First-principles data

Calculations on Ta4CrW3N4 [I4mm, no. 107] with r²SCAN yield an average DOS within approximately ±0.4 eV of the Fermi level of 0.285 states/eV per atom, a Hill-averaged shear modulus G_H of 191.3 GPa, a Hill-averaged Young's modulus of 481.7 GPa, a formation energy referenced to the P4/nmm phases of TaCrN and TaWN of 9.104 meV atom⁻¹, a Poisson's ratio from the Hill-averaged bulk and shear moduli of 0.259 and a polycrystalline P-wave velocity of 6.093 km/s. With r²SCAN, we obtain for a neutral Pt-site vacancy in PtNi3 [I4/mmm, no. 139] (32-atom cell) a mean outward relaxation of the nearest neighbours around the defect of -0.061 Å and a maximum host-atom displacement Δr_max of 0.086 Å.